Simulation summary

Q: What does r²SCAN give for monoclinic Ca₇NbSi₄O₁₇F (space group Pc, monoclinic) (remark: signs depend on the cell's orientation)?
A: The Pockels tensor component r51 (electronic part) is -0.03 pm/V, the Pockels tensor component r11 (electronic part) is -0.07 pm/V, the Pockels tensor component r31 (electronic part) is -0.07 pm/V, the Pockels tensor component r53 (electronic part) is -0.07 pm/V, the Pockels tensor component r21 (electronic part) is -0.05 pm/V and the Pockels tensor component r23 (electronic part) is 0.07 pm/V.